Within optB88-vdW, neutral interstitial copper in monoclinic Sc2TaNbO8 (space group P2, No. 3) (periodic cell with 24 atoms) is found to have a M_tot per cell of 1 μB and a largest local magnetic moment (spin contribution) of 0.322 μB.

The (100) facet of tetragonal CsLiTeO4 (space group I-4, No. 82) (d_slab = 9.1 Å) was studied in PBE, where its nearest-neighbor distance averaged over all atoms equals 2.020 Å, its slab thickness d between the centres of the outermost atoms equals 8.602 Å and its smallest interatomic separation equals 1.827 Å.

Within MS2, an atomically thin sheet of monoclinic NbW2S5Se (space group Cm, No. 8) (1L) is found to have a calculated electronic band gap of 0.0 eV.

The (100) surface of Ga3Al2PSb4 (space group Imm2) (6.4 Å film) was studied in SevenNet-l3i5 (machine-learned potential), where its E_surf equals 0.5 J m⁻².

The (100) facet of tetragonal LiSc (space group P4/nmm, No. 129) (d_slab = 9.6 Å) was studied in PBEsol, where its nearest-neighbor distance averaged over all atoms equals 2.970 Å, its slab thickness d between the centres of the outermost atoms equals 8.410 Å and its smallest interatomic separation equals 2.825 Å.

Within PBE, the (001) facet of C49 TiSi2 (space group Cmcm, No. 63) (d_slab = 7.1 Å) is found to have a work function of 4.4 eV. In experiments on TiSi2 (Fddd), the work function is 4 eV (approximate mid-value of reported values).

ThAu2Al2 (space group Cmme) was studied in r2SCAN, where its density of electronic states g(E) within roughly 0.4 eV on either side of the Fermi level equals 0.377 states/eV per atom.

Within r2SCAN, the (100) facet of tetragonal SiGeC2 (space group P-4m2, No. 115) (H-capped slab of thickness 11.0 Å) is found to have a γ (relative to bulk and molecular H2) of -0.203 J m⁻².